Simulation summary

At the r²SCAN shifted to the HSE06 gap level, Ba2SrWN4 (Pmn21) shows a static index of refraction (electronic only) of 2.26, an ion-clamped dielectric constant of 5.12, an index of refraction n for 589 nm light of 2.39, a long-wavelength birefringence of 0.029, a Δn at 589 nm of 0.043 and an E_onset (direct absorption, α = 1/μm) of 3.02 eV.